Within r²SCAN+rVV10, In4Sn (space group R-3m) is found to have a density of 7.37 g/cm³ and a states at Fermi level of 0.475 per eV per atom.
Sr5Cu6ThO12 (space group C2/m) was studied in r²SCAN+rVV10, where its density equals 6.58 g/cm³, its energy above competing phases equals 41 meV/atom, its cohesive energy equals 5.27 eV/atom and its states at Fermi level equals 0.14 per eV per atom.
KAuF2 (space group I4/mcm) was studied in r²SCAN+rVV10, where its formation energy equals -1.8 eV/atom.
orthorhombic tungsten chromium cobalt boride WCrCo2B2 (space group Pmn21) was studied in r2SCAN meta-GGA, where its formation energy equals -0.3 eV/atom.
Within r²SCAN+rVV10, trigonal Nb2CI2 (space group P-3m1) is found to have a formation energy of -0.6 eV/atom.
Na2LuAgO3 (space group P4/mmm) was studied in r2SCAN meta-GGA, where its magnetic moment equals 0.0 μB/atom.
Within HSE06 hybrid DFT, LiCa4B3N6 (space group Im-3m) is found to have a calculated least direct gap of 4.17 eV, a density of 2.64 g/cm³ and an energy above competing phases of -32 meV/atom. In the lab, it shows a density of 2.626 g/cm³ (cubic, X-ray density).
monoclinic GaAl2AsSe3 (space group Cm) was studied in r²SCAN+rVV10, where its calculated band gap equals 1.2 eV.
Within r2SCAN meta-GGA, tetragonal sodium lithium antimonide NaLi2Sb (space group I-4m2) is found to have a static dielectric constant of 27.
Within HSE06+D3, orthorhombic tin sulfide SnS2 (space group Pmmn) is found to have a calculated band gap of 0.9 eV. In the lab, SnS2 (P-3m1) shows a band gap of 2.2 eV (n-type).
Within isotropic Eliashberg theory in r²SCAN, cubic intermetallic Li2CuAl (space group F-43m) is found to have a superconducting temperature by isotropic Eliashberg theory in r2SCAN of 0.2 K.
Within r²SCAN, for the best-conducting or the mean polarisation, Li3Au3GeSb2 (space group Imm2) is found to have an energy of the lowest plasmon for the best-conducting or the mean polarisation of 2.85 eV.
LiBO2 (space group P21/c) was studied in r²SCAN, of the electrons alone, at long wavelengths, where its refractive index equals 1.582 and its birefringence equals 0.125.
orthorhombic ZnAs2O3Cl2 (space group Pnma) was studied in r²SCAN+D4, where its formation energy equals -1.3 eV/atom.
tetragonal potassium ruthenium arsenide KRu2As2 (space group I4/mmm) was studied in DFT (PBEsol), where its phonon-limited resistivity at 300 K along the best direction equals 14.30 μΩ cm, its ratio of the highest to the lowest resistivity by direction equals 4.10, its phonon-limited resistivity at 77 K by Ziman's formula equals 3.05 μΩ cm, its rise of the phonon-limited resistivity with temperature at 300 K equals 0.37 % per K, its Drude lifetime of the electrons at 300 K equals 20.3 fs and its plasma energy in PBEsol equals 3.55 eV.
Within r2SCAN meta-GGA, monoclinic Sc4CI5 (space group C2/m) is found to have a width of the clear window above the lowest plasmon of 0.00 eV, a width of the hyperbolic range of photon energy of 0.26 eV, a chroma C* of 3, a lightness L* of 50, a redness a* of 0.00 and a yellowness b* of -3.
Within HSE06+D3, tetragonal thallium selenide TlSe (space group I4/mcm) is found to have a magnetic moment of 0.0 μB/atom.
rhombohedral mercury palladium chloride HgPdCl6 (space group R-3) was studied in r²SCAN+rVV10, where its volume equals 23 Å³/atom.
monoclinic calcium phosphide CaP5 (space group P21/m) was studied in DFT (PBEsol), where its density equals 2.81 g/cm³ and its states at Fermi level equals 0.22 per eV per atom.
Within r2SCAN meta-GGA, orthorhombic Y2(SO4)3 (space group C222) is found to have a density of 3.10 g/cm³, an energy above competing phases of 60 meV/atom and a cohesive energy of 5.27 eV/atom. As measured, Y2(SO4)3 (phase not stated) has a density of 2.606 g/cm³.
Within optB86b-vdW, rock-salt TlCl (space group Fm-3m) is found to have a calculated band gap of 2.3 eV. Measurements on TlCl (Pm-3m) find a band gap of 3.22 eV (indirect).
ThRhSn (space group P-62m) was studied in r2SCAN meta-GGA, where its resistivity at 300 K equals 46 μΩ cm.
rhombohedral Cs3Sb2I9 (space group R3m) was studied in r2SCAN meta-GGA, where its electronic permittivity equals 4.66.
Within r2SCAN meta-GGA, tetragonal intermetallic YNi2 (space group I4/mmm) is found to have a formation energy of -0.3 eV/atom.
Within r²SCAN+rVV10, tetragonal intermetallic Na2InSn (space group P4/mmm) is found to have a formation energy of -0.2 eV/atom.
K2NbO3Cl (space group Aem2) was studied in HSE06 hybrid DFT, where its calculated least direct gap equals 3.98 eV.
tetragonal BaO2 (space group I4/mmm) was studied in r2SCAN meta-GGA, where its electronic permittivity by r2SCAN equals 3.36.
Within a learned potential, quasi-harmonic to first order, on a structure that the potential relaxed and DFT didn't, rhombohedral intermetallic Mg2Ni3Be (space group R-3m) is found to have a mean linear thermal expansion at 300 K by a learned potential of 13.3 10⁻⁶/K, a mean linear thermal expansion from 300 to 1000 K by a learned potential of 14.5 10⁻⁶/K, a mean Grüneisen parameter at 300 K by a learned potential of 1.51, a thermal pressure coefficient at 300 K by a learned potential of 4.44 MPa/K, a thermal expansion along a at 300 K by a learned potential of 13.3 10⁻⁶/K and a thermal expansion along b at 300 K by a learned potential of 13.3 10⁻⁶/K.
Li2GeF6 (space group P-31m) was studied in the Bethe-Salpeter equation (on r²SCAN's bands), where its binding energy of the lowest singlet exciton by the Bethe-Salpeter equation equals 2.739 eV, its height of the first bright exciton above the lowest singlet equals 427 meV, its total oscillator strength of the first bright exciton equals 1.16 per nm³ and its height of the lowest singlet exciton above the lowest triplet equals 396.3 meV.
cubic TlPo (space group Fm-3m) was studied in DFT (PBEsol), where its formation energy equals -0.1 eV/atom.
Within HSE06 hybrid DFT, Li4Mg2ON2 (space group R3m) is found to have a calculated least direct gap of 2.49 eV.
Within r²SCAN+rVV10, rhombohedral CaGe2P2 (space group R-3m) is found to have a volume of 20 Å³/atom.